DFT results

- Ca4BiNTe (space group Cmcm), (010) surface, ending in 2 Ca over BiTe: r²SCAN+rVV10 tensile surface stress averaged over directions 0.5 N/m
- orthorhombic Dy2ZnS4 (space group Pnma, no. 62), missing Zn atom, defect formation energy minimized over growth conditions: r²SCAN with HSE06 band edges formation energy with Fermi level in mid gap 0.71 eV
- Cd4Te3Se (space group R3m), Mn on Cd's site, site 3a at 0 0 0.74: r²SCAN+rVV10 with HSE06 band edges unpaired electrons (charge 0) 5
- Chevrel-phase Mo3Se4, neutral missing Se atom, 6c site (0, 0, 0.22), under Se-rich conditions: r2SCAN meta-GGA formation energy 2.61 eV
- (110) orthorhombic Ca4PNSe surface (space group Cmcm, no. 63), terminated by half a plane of Ca over Ca, from the bulk band edges: HSE06 hybrid DFT ionization energy 2.41 eV
- SrLaAgSe2S (space group Cmcm), Se vacancy, in the growth that favours it most: r²SCAN+rVV10 with HSE06 band edges (remark: further charges may be stable) formation energy with Fermi level in mid gap 2.93 eV
- (210) ordered inverse spinel magnesium indium oxide surface (space group P4122, no. 91), terminated by half a plane of Mg2O4 over MgIn3O4, from the bulk band edges: r2SCAN meta-GGA ionization energy 6.67 eV
- 4H-SiC (space group P63mc), Cd on C's site, site 2b at 1/3 2/3 0.44: DD-RSH-CAM (remark: further charges may be stable) transition level above valence band (+4/+3) 0.66 eV, transition level below conduction band (+4/+3) 2.70 eV, transition level above valence band (+3/+2) 1.18 eV, transition level below conduction band (+3/+2) 2.18 eV, transition level above valence band (+2/+1) 1.62 eV, transition level below conduction band (+2/+1) 1.74 eV